{"compound": "Ba2LiNaCl6", "space_group": "P21/c, #14", "method": "r²SCAN+rVV10", "EFG tensor eigenvalue Vzz for Na [×10²¹ V/m²]": 0.52, "asymmetry parameter of the electric field gradient at Na": 0.65, "magnitude of the Na quadrupole coupling constant [MHz]": 1.31, "highest nuclear quadrupole resonance frequency of sodium [MHz]": 0.700, "EFG tensor eigenvalue Vzz for Li [×10²¹ V/m²]": -0.069, "asymmetry parameter of the electric field gradient at Li": 0.81}